Simulation summary

Task: estimate the r²SCAN result for YbYAgS3 (C2/m).
Answer: field gradient Vzz (Ag) -7.14 ×10²¹ V/m², field gradient's asymmetry (Ag) 0.12, field gradient Vzz (Y) -1.18 ×10²¹ V/m² and field gradient's asymmetry (Y) 0.15

Task: estimate the r²SCAN result for Al2RhLi (Fm-3m).
Answer: elastic constant (C11) 173 GPa, elastic constant (C12) 109 GPa and elastic constant (C44) 106 GPa